{"formula": "Ti(NH2)(a) → Ti(a) + NH2(a) on the TiN(100) surface terminated by both N and Ti", "xc": "RPBE//rev-vdW-DF2", "remark": "this method puts whole depositions too far uphill", "energy change of the surface reaction, each species adsorbed on its own [eV]": 1.36}
{"formula": "amorphous InGaZnO_x (In/Ga/Zn molar ratio 1/1/2)", "case": "Zn atom (with a share of the trapped electrons; neighbours O at 1.98, 2.00 and 2.12 Å; nearest metal Zn at 2.74 Å; 4.29 Å from the defect) at interstitial H (charge -1; as a hydroxyl; nearest metals Zn at 2.4 Å, Zn at 2.4 Å, Zn at 2.5 Å, Ga at 2.8 Å and In at 3.0 Å)", "xc": "r2SCAN ΔSCF", "remark": "not checked against measurements; a learned potential made the glass; it may ionize in a larger cell; metals trap two of the electrons, and in HSE06 such forms are almost never as stable as charge +1; without the cell's charged background, about 0.2 eV higher per unit of positive charge", "Zn 2p core-level shift (CLS) from the mean Zn binding energy in the pristine film [eV]": -0.22}
{"formula": "Co(0001) (clean surface)", "case": "Ru atom (in C10H9Ru; bonded to 10 C) of reacted RuCp2 (split into C10H9Ru (on Co) and H (on Co)), θ = 1.19 nm⁻²", "xc": "r2SCAN ΔSCF on r2SCAN+rVV10 geometries", "remark": "its lab check passed, but had no case like this; its calibration, in a metal, may not carry over; other products may be lower; less sure for a transition metal in a compound", "Ru 3d5/2 core-electron binding energy (CEBE) from EF on a scale anchored to one measured line [eV]": 280.52}
{"formula": "a-InZnO (In:Zn = 1:3)", "case": "O atom (bonded to 1 In and 4 Zn at 2.04 to 2.45 Å), defect-free, melt-quenched sample 2", "xc": "r2SCAN with semicore states", "remark": "such values missed their lab check; a learned potential made the glass", "¹⁷O quadrupolar coupling constant C_Q [MHz]": -3.01}
{"formula": "amorphous InGaZnO4 (cooled at 3 K/ps)", "case": "In atom (bonded to 5 O; 2.81 Å from the defect) at interstitial H (charge -1; as H on metal; nearest metals Zn at 1.7 Å, In at 1.8 Å, In at 2.8 Å, Ga at 3.3 Å and Zn at 3.5 Å)", "xc": "LAK on r2SCAN geometries", "remark": "such values missed their lab check, which had only other elements; a learned potential made the glass; usually not the lowest form at this charge", "¹¹⁵In C_Q [MHz]": -152}
{"formula": "gallium nitride (GaN)", "sg": "P6_3mc", "case": "P_N at the (0001) extrinsic stacking fault, net charge 0 e", "xc": "HSE06 on r2SCAN geometries", "remark": "not checked against measurements", "E_seg at the site nearest the fault plane, negative for binding [eV]": -0.101, "ΔE_seg (most favorable site near the fault, negative = segregation favored) [eV]": -0.110}
{"formula": "MoP (10-14) twin boundary (WC type)", "xc": "DFT (r2SCAN)", "remark": "not checked against measurements; a lower structure may exist", "grain boundary energy (γgb) [J m-2]": 1.657, "area-normalized excess volume [angstrom]": 0.35}
{"formula": "cleavage of the MoF3–NH2 bond in gas-phase MoF3(NH2)", "xc": "B2GP-PLYP-D3(BJ)//ωB97X-D3(BJ)", "remark": "not checked against measurements", "bond cleavage energy at 0 K [eV]": 2.92}